Simulation summary

Crystal, Case, Method, Remark, Result
anatase cell of 12 TiO2 units in which aluminum replaces 4 of the titanium atoms and 2 oxygen atoms are missing, "most stable configuration found, cell and ions fully relaxed, C2/c symmetry", r²SCAN+rVV10, not checked against measurements, calculated bandgap energy 3.5 eV
stack of two identically oriented MoSi2N4 monolayers in the AbBcBbA BcCaCcB arrangement, "bottom-up stacking notation, uppercase anions", optB86b-vdW, not checked against measurements, calculated bandgap energy 1.6 eV
Hf0.5Zr0.5O2 (polar orthorhombic Pca2₁) doped with Ca on 3.12% of the cation sublattice and charge-balanced by vacancies on 1.56% of O sites, "(111) film with εxx = εyy = +2% in the film plane, one Zr16Hf15CaO63 SQS supercell, homogeneous reversal, former spacer layers carrying the polarization afterwards and former polar layers acting as spacers", HSE06 on r²SCAN+rVV10 geometries, another path to the same state is lower, calculated bandgap energy (at the transition state) 5.3 eV
"Ga/Nb-codoped ZrO2 in the antipolar Pbca phase, 6.25 cation% Ga and 6.25 cation% Nb", "unstressed, disorder represented by a single Zr28Ga2Nb2O64 quasirandom cell", PBEsol, not checked against measurements, calculated bandgap energy (counting any defect levels) 3.1 eV